Calculated properties

Compound & Space group & Functional & K$_0$ [GPa] & measured \\
\hline
trigonal Al$_3$As$_2$Sb & P3m1, no. 156 & revPBE+D3(BJ) & 69 & - \\
trigonal MgHg$_2$S$_3$ & P3m1, no. 156 & DFT (PBEsol) & 59 & - \\
hexagonal KSnAs & P6$_3$mc, no. 186 & DFT (PBEsol) & 27 & - \\
Mg4As2Te & P4/mmm & MACE-MPA-0 (machine-learned potential) & 46 & - \\
ScInGa2O6 & R3 & MACE-MPA-0 (machine-learned potential) & 176 & - \\
tetragonal RbZnScN$_2$ & P$\bar{4}$m2, no. 115 & MACE-MPA-0 (machine-learned potential) & 49 & - \\
face-centered cubic iridium & - & DFT (PBEsol) & 386 & bulk modulus = 370 GPa (polycrystal, 298 K) \\
rhombohedral ordered AlP$_{0.75}$As$_{0.25}$ & R3m, no. 160 & GFN1-xTB (tight binding) & 69 & - \\